Calculated properties

r²SCAN+rVV10 gives neutral $\mathrm{Vac_{Mg}}$ (site 3 of 3) in trigonal Mg$_{3}$Zn$_{3}$S$_{4}$Te$_{2}$ (P3m1, No. 156) (36-atom cell, from the pure elements) (remark: doubtful: it includes the strain energy of another functional's geometry) an E$_{form}$ of 2.86 eV. MS-B86bl predicts that neutral $\mathrm{Pd_{In}}$ (8-fold site) in tetragonal MgPd$_{4}$In$_{3}$ intermetallic (I4/mmm, No. 139) (32-atom cell, from the pure elements) (remark: doubtful: it includes the strain energy of another functional's geometry) has an E$_{form}$ of 0.82 eV. SevenNet-0 (machine-learned potential) gives neutral $\mathrm{Ti_{Pb}}$ (site 2 of 3) in trigonal Pb$_{3}$Zr$_{2}$TiO$_{9}$ (lead zirconium titanium oxide) (P3m1, No. 156) (30-atom cell, from the pure elements) an E$_{form}$ of -0.89 eV. r²SCAN gives neutral $\mathrm{Au_{Si}}$ in tetragonal Au$_{5}$SiSb (P4/mmm, No. 123) (28-atom cell, from the pure elements) an E$_{form}$ of 0.33 eV. HSE predicts that neutral $\mathrm{P_{Zn}}$ in rhombohedral Fr$_{4}$ZnP$_{2}$ (francium zinc phosphide) (R$\bar{3}$m, No. 166) (28-atom cell, from the pure elements) (remark: doubtful: it includes the strain energy of another functional's geometry) has an E$_{form}$ of 1.65 eV. r²SCAN predicts that a neutral N vacancy (next to 3 Al) in In3Al3N4As2 (Cm) (36-atom cell, from the pure elements) has an E$_{form}$ of 0.50 eV. SevenNet-l3i5 (machine-learned potential) predicts that neutral $\mathrm{Ga_{Se}}$ in cubic Cr$_{2}$GaSe$_{4}$ (chromium gallium selenide) (Fd$\bar{3}$m, No. 227) (28-atom cell, from the pure elements) has an E$_{form}$ of 1.77 eV. LDA gives a neutral Ga vacancy in BaGa2B2O7 (Cmcm) (24-atom cell, from the pure elements) (remark: doubtful: it includes the strain energy of another functional's geometry) an E$_{form}$ of 10.89 eV. r²SCAN predicts that neutral $\mathrm{Vac_{Se}}$ (site 1 of 4) in orthorhombic NbWMo$_{2}$Se$_{8}$ (niobium tungsten molybdenum selenide) (Imm2, No. 44) (24-atom cell, from the pure elements) (remark: doubtful: it includes the strain energy of another functional's geometry) has an E$_{form}$ of 2.46 eV. PET-OMAD-S (machine-learned potential) gives neutral $\mathrm{Vac_{Ti}}$ in orthorhombic TiSiGe (Fdd2, No. 43) (36-atom cell, from the pure elements) an E$_{form}$ of 3.60 eV. vdW-DF-C09 gives neutral $\mathrm{Cl_{i}}$ in trigonal KGeVCl$_{6}$ (P312, No. 149) (27-atom cell, from the pure elements) (remark: doubtful: it includes the strain energy of another functional's geometry) an E$_{form}$ of -1.36 eV. HSE06+D3(BJ) gives a neutral Te interstitial in Cu2Te (C2/m) (24-atom cell, Cu-rich) (remark: doubtful: it includes the strain energy of another functional's geometry) an E$_{form}$ of 1.54 eV. HSE gives neutral $\mathrm{Tl_{Ta}}$ in orthorhombic Fr$_{2}$TlTaO$_{4}$ (francium thallium tantalum oxide) (Imm2, No. 44) (32-atom cell, from the pure elements) (remark: doubtful: it includes the strain energy of another functional's geometry) an E$_{form}$ of 12.23 eV. r²SCAN-L gives neutral $\mathrm{Vac_{Au}}$ in monoclinic Pd$_{4}$AuAl intermetallic (C2/m, No. 12) (36-atom cell, from the pure elements) (remark: doubtful: it includes the strain energy of another functional's geometry) an E$_{form}$ of 1.19 eV. r²SCAN predicts that a neutral Ti vacancy (site 3 of 4) in Ti3Te5 (P-1) (32-atom cell, Te-rich) has an E$_{form}$ of 0.16 eV. LDA gives a neutral Ir vacancy in SrHfIr2Al (I-4m2) (25-atom cell, from the pure elements) (remark: doubtful: it includes the strain energy of another functional's geometry) an E$_{form}$ of 2.79 eV.